- Ta2Mo2S7Se in P3m1: rVV10 frequency of the lowest Γ-point optical mode (negative values denote imaginary frequencies) 14.40 cm^-1
- Tl2Pb2S3 in C2/m, -2% isotropic strain within the (001) plane: rVV10 strain-induced change in total energy 4.928 meV/atom, average in-plane stress (tensile positive) -1.371 GPa
- 4H-germanium, +3.6% isotropic strain within the (11-20) plane: GFN1-xTB (tight binding) computed band gap Eg 0.0 eV
- In3Ga2P2Sb3 in R3m: SOGGA computed band gap Eg 0.0 eV
- Zr2SbS in R3m, constrained to the Ti2SbS lattice: HSE12s+SOC computed band gap Eg 0.0 eV
- AgAuSn8 in C222: optB88-vdW electronic density of states near the Fermi level (within about 0.2 eV) 0.489 states/eV per atom
- ZrNiSi2 in P4/nmm: DFT-PBEsol heat of formation -0.8 eV/atom
- Cu2RhAl3 in Cmmm: PET-OMat-S (machine-learned potential) (remark: without LO-TO splitting) maximum zone-center phonon frequency (no LO-TO splitting) 320 cm^-1